With RPBE on rescaled PBEsol geometries, we obtain for adsorbed atomic N on the (111) surface of Cu (Fm-3m, #225) (unreconstructed, with the B step (close-packed, with a triangular microfacet), on the vicinal (332) surface with terraces 11.7 Å wide, one N per 7.6 Å of step, with N at the step, bonded to 1 Cu of the step's edge, 1 Cu of the terrace and 2 Cu of the step's foot) (remark: not checked against measurements) an energy relative to the most stable terrace site of -0.08 eV.

Calculations on adsorbed atomic N on the (0001) surface of Ru (P63/mmc) (unreconstructed, with the B step (close-packed, with a triangular microfacet), on the vicinal (01-19) surface with terraces 10.5 Å wide on average, between A and B steps in turn, one N per 8.1 Å of step, with N at the step, in an hcp hollow, bonded to 1 Ru of the step's edge and 2 Ru of the terrace) with DFT-PBEsol (remark: not checked against measurements) yield an energy relative to the most stable terrace site of 0.31 eV.

With r²SCAN+rVV10 on rescaled PBEsol geometries, we obtain for adsorbed atomic S on the (111) surface of Ni (Fm-3m, #225) (unreconstructed, with the A step (close-packed, with a square microfacet), on the vicinal (557) surface with terraces 12.0 Å wide, one S per 7.3 Å of step, with S in the terrace's middle, in an hcp hollow, bonded to 3 Ni of the terrace) (remark: not checked against measurements; a single point with large forces left, so relaxing it would change the energy) an energy relative to the most stable terrace site of 0.06 eV.

Calculations on adsorbed atomic S on the (111) surface of Ag (Fm-3m, #225) (unreconstructed, with the A step (close-packed, with a square microfacet), on the vicinal (557) surface with terraces 14.1 Å wide, one S per 8.6 Å of step, with S at the step, bonded to 2 Ag of the step's edge and 2 Ag of the step's foot) with RPBE on rescaled PBEsol geometries (remark: not checked against measurements; sensitive to the k-mesh) yield an energy relative to the most stable terrace site of -0.16 eV.

Calculations on adsorbed atomic Cl on the (110) surface of Mo (Im-3m, #229) (unreconstructed, with the step along [1-11], on the vicinal (5 4 -1) surface with terraces 11.5 Å wide, one Cl per 8.1 Å of step, with Cl at the step, bonded to 2 Mo of the step's edge) with RPBE on rescaled PBEsol geometries (remark: not checked against measurements) yield an energy relative to the most stable terrace site of -0.46 eV.

With RPBE on rescaled PBEsol geometries, we obtain for adsorbed atomic H on the (111) surface of Pt (Fm-3m, #225) (unreconstructed, with the A step (close-packed, with a square microfacet), on the vicinal (557) surface with terraces 13.6 Å wide, one H per 8.3 Å of step, with H in the terrace's middle, bonded to 1 Pt of the terrace) (remark: not checked against measurements; a single point with large forces left, so relaxing it would change the energy) an energy relative to the most stable terrace site of 0.00 eV.